Computed values

(010)-oriented monoclinic Al2InP3 surface in Cc, d_slab = 5.9 Å by r²SCAN+D4 => γ_surf 1.06 J/m²